First-principles data

Cu2Al3Ge (R3m, rhombohedral), (01-15) surface | DFT-r2SCAN | specific surface energy: 1.18 J/m2